DFT results

tetragonal CaCeBi (I4/mmm)
functional: r2SCAN+rVV10
V/N: 31.4 Å^3/atom